DFT results

r2SCAN+D3(BJ)-ATM run on LuLiSi2O6 (R-3, #148) finished: mean high-frequency relative permittivity = 3.126, static refractive index n(0) averaged over directions = 1.768, optical birefringence (extraordinary minus ordinary) = 0.120